Calculations on F diffusion along the Σ17 (530)[001] symmetric tilt grain boundary in bcc Mo with r²SCAN (remark: this method missed its lab check) yield a ΔE for moving the solute from its most stable bulk Mo site to the segregation site (negative = downhill) of -2.38 eV.